According to GGA-PBEsol, Ni6CuNb (#65) (P = 2 GPa) has a DOS near E_F (about ±0.2 eV) of 1.069 states/eV per atom.

At the r²SCAN level, ordered Al0.75Ga0.25P0.5As0.5 (#38) (uniaxial strain ∥ [100]: +1.6%) shows a distance from phosphorus to the furthest atom in its first coordination sphere of 2.405 Å and a mean transverse normal strain of -0.383 %.

According to GGA-PBEsol, AlB2-type MgB2 (P6/mmm) has a unit-cell parameter a of 3.062 Å, a c lattice constant of 3.504 Å, a mass density of 2.681 g/cc, a mean nearest-neighbour distance of 2.008 Å and a mean separation ⟨d⟩ between magnesium and its 12 closest neighbors of 2.489 Å. In the lab, MgB2 (P6/mmm) shows a = 3.086, c = 3.525 Å (hexagonal, polycrystal, powder XRD) and a density of 2.57 g/cm³ (hexagonal, 298 K).

According to GGA-PBEsol, A15 AuNb3 (+1% (110) biaxial strain, out-of-plane dimension fixed) has a DOS near E_F (about ±0.2 eV) of 1.425 states/eV per atom, a strain-induced change in total energy of 4.877 meV/atom and an average in-plane stress (σ_xx + σ_yy)/2 (tensile > 0) of 4.227 GPa.

At the r²SCAN level, PdAuCa2 (#123) (remark: without LO-TO splitting) shows an ω_max(Γ) of 205 cm-1.

According to GGA-PBEsol, InAg5F8 (#12) has a formation energy from the elements of -1.30 eV per atom.

At the GGA-PBEsol level, AlRh2Ta (#123) (in the unit cell of WRh2Al) shows a calculated E_gap of 0.00 eV.

According to r²SCAN, gamma′-Co3Ti (-0.75% (001) biaxial strain) (remark: doubtful) has a magnetization M of 0.69 Bohr magnetons per atom.

According to r²SCAN, WBaAs3 (#12) has a mass density of 6.245 g/cc, a mean nearest-neighbour distance of 2.603 Å, a unit-cell parameter a of 17.09 Å, a lattice constant b of 4.594 Å, a c lattice constant of 7.477 Å and a conventional unit-cell parameter β of 98.38 degrees.

According to PET-OMAD-S (machine-learned potential), SnAg5 (#155) (+3.6% (10-10) biaxial strain, out-of-plane dimension fixed) has a strain-induced change in total energy of 25.88 meV/atom and an average in-plane stress (σ_xx + σ_yy)/2 (tensile > 0) of 5.962 GPa.

At the DFT-LDA level, Al2GaPAs2 (#44) shows a calculated E_gap of 1.36 eV.

According to PET-MAD-S 1.6 (machine-learned potential), Zn3Hg2MgS6 (#156) (P = 2 GPa) has a volume per atom of 21.5 Å^3/atom.